Calculated properties

At the DFT-r2SCAN level, monoclinic Ti₆CN₅ in C2/m shows an energy of hydrogen adsorption with the regularized-restored SCAN (r²SCAN) functional of 0.28 eV, an energy of adsorption of OH (r²SCAN meta-GGA) of -0.966 eV and a r²SCAN adsorption energy difference ΔE_H − ΔE_OH of 1.24 eV. According to DFT-r2SCAN, orthorhombic CaLaCu₄ in Immm has a D_calc of 5.98 g/cm3, an energy above the convex hull of competing phases of 16 meV atom⁻¹, a cohesive energy (E_coh) of 3.74 eV/atom and a density of states at the Fermi energy of 0.60 per eV per atom. According to G0W0@r2SCAN (with r2SCAN's spin-orbit coupling added), tetragonal ordered Cd₀.₈Zn₀.₂Te in I-4 has a calculated direct bandgap Eg,dir (G0W0 with SOC) of 1.63 eV and a calculated minimum direct gap minus fundamental gap from G0W0 with spin-orbit coupling of 0.00 eV. At the DFT-r2SCAN level, CdIn2S4 in Fd-3m shows an electronic contribution to the dielectric constant from r2SCAN of 6.36. Experiment gives CdIn2S4 (Fd-3m) an electronic permittivity of 6.5. At the G0W0 with spin-orbit coupling level, triclinic Bi(N₃)₃ in P-1 shows a calculated band gap of 3.4 eV. At the r2SCAN+rVV10 level, rhombohedral CdIn₄P₄S in R3m shows a calculated band gap of 0.9 eV. According to DFT-r2SCAN, an orthorhombic Hf₃Se(112) slab in Cmcm has an E_vac − EF of 3.9 eV. At the r2SCAN+rVV10 level, a monoclinic La₃Ni₄Ga₇(20-1) slab in C2/m (spin-unpolarized) (remark: perhaps lowered by a distortion) shows a specific surface energy of 1.2 J/m². At the DFT-HSE06 level, Cd3ZnS4 in P-43m shows a calculated direct gap Eg^dir of 2.31 eV, a bandgap calculated with spin–orbit coupling (SOC) of 2.28 eV, a D_calc of 4.59 g/cm3 and an energy above the convex hull of competing phases of 13 meV atom⁻¹. At the r2SCAN+rVV10 level, the (100) surface of BaHfS3 in Pnma shows a specific surface energy of 0.8 J/m². At the DFT-r2SCAN level, orthorhombic LiCoN in Pmma shows a formation energy of -0.2 eV/atom. At the DFT-r2SCAN level, zinc blende CdS in F-43m shows a magnetic moment per atom of 0.0 μ_B/atom. At the r2SCAN+rVV10 level, Li2BeSiO4 in Pc shows an electron DOS mass of 0.56 m₀, a DOS effective mass md* for holes of 3.96 m₀, a minimum interband spacing to the next-higher band over near-edge electron states of 2.50 eV, a m*e along the lightest axis of 0.56 m₀, an effective electron mass mn* in the direction of largest mass of 0.58 m₀ and an absolute CBM offset between spin channels of 0.00 eV. At the DFT-r2SCAN level, a rhombohedral Ag₃SnTe₃(0001) slab in R-3 shows an E_vac − EF of 4.7 eV. According to r2SCAN+rVV10, tetragonal LuNi₂Ge₂ in I4/mmm has a bulk modulus B of 139 GPa. At the DFT-r2SCAN level, a D019 MoRh₃(10-10) slab shows a specific surface energy of 2.6 J/m². According to r2SCAN+rVV10, Pb2Te5 in P1 has a D_calc of 7.20 g/cm3, an energy above the convex hull of competing phases of 99 meV atom⁻¹ and a cohesive energy (E_coh) of 2.86 eV/atom. At the r2SCAN+rVV10 level, rhombohedral SrHfSb₂ in R-3m shows a formation energy of -0.9 eV/atom. At the DFT-r2SCAN level, orthorhombic Hf₃ZnN in Cmcm shows a formation energy of -1.0 eV/atom. According to r2SCAN+rVV10, defect chalcopyrite ZnGa₂Te₄ in I-4 has an elongation of the Wulff shape of 1, a flatness of the equilibrium crystal shape of 1, a surface area fraction of the dominant form on the equilibrium crystal shape of 45 %, a mean specific surface energy of the Wulff polyhedron of 0.52 J/m², a formation energy of a 5-nanometer particle of -0.322 eV/atom and an ECS sphericity of 0.943. According to r2SCAN+rVV10, tetragonal NaPtCu in P4/nmm has a V/N of 18 Å3/atom. At the DD-RSH-CAM with spin-orbit coupling level, MgZn2Se3 in Cc shows a calculated band gap of 3.4 eV. At the the study of a defect in HSE06 (with r2SCAN's lattice and size correction) level, a Fe substitutional on Al in rhombohedral CdAlSbSe in R3m shows an EC − ED (HSE06) of 1.27 eV, a defect acceptor ionization energy EA − EV calculated with HSE06 of 0.61 eV and a deepest defect level from the nearest band edge (HSE06) of 0.61 eV. According to DFT-r2SCAN, orthorhombic NbAu₃ in Pmmn has a D_calc of 16.34 g/cm3, an energy above the convex hull of competing phases of 45 meV atom⁻¹, a cohesive energy (E_coh) of 4.26 eV/atom and a density of states at the Fermi energy of 0.33 per eV per atom. At the DFT-r2SCAN level, monoclinic Th₃Pd₂Ge₄ in C2/m shows an average energy of a set of vacancies of 1.52 eV. According to DFT-r2SCAN, a hexagonal Ca₃Cu₈Sn₄(11-22) slab in P6₃mc has a specific surface energy of 1.0 J/m². At the G0W0@r2SCAN, with the vacuum from r2SCAN level, a K2NiF4-type Ca₂SiO₄(001) slab shows an E_vac − E_VBM at the G0W0 level of 5.62 eV and an EA (G0W0) of -1.83 eV. According to r2SCAN+rVV10, rhombohedral As₄Se₃ in R-3m has a specific surface energy of the easiest face in its most favourable termination of 0.21 J/m². At the a search for surface states (r2SCAN+rVV10) level, orthorhombic BaAg₂Te₂ in Pnma (remark: may differ on a face or cut of like energy) shows a calculated intrusion of empty surface bands into the bulk gap of 0.00 eV, a calculated energy by which filled surface states extend into the bandgap of 0.00 eV and a calculated total extent of surface states into the band gap of 0.00 eV. According to r2SCAN+rVV10, wurtzite MgSe in P6₃mc has a D_calc of 3.29 g/cm3 and a cohesive energy (E_coh) of 3.71 eV/atom. Experiment gives MgSe (phase not stated) a density of 4.21 g/cm³ and a cohesive energy of 662 kJ/mol (heats of formation). According to DFT-r2SCAN, orthorhombic ordered HgTe₀.₂₅Se₀.₇₅ in Pmn2₁ has a shear modulus μ of 13 GPa and a Young's modulus (Y) of 35 GPa. At the r2SCAN+rVV10 level, the (110) surface of diopside (CaMgSi2O6) in C2/c (remark: about 1.0 eV more on a face of like energy) shows an ionization potential (semilocal DFT) of 7.75 eV and an EA (semi-local DFT) of 1.79 eV.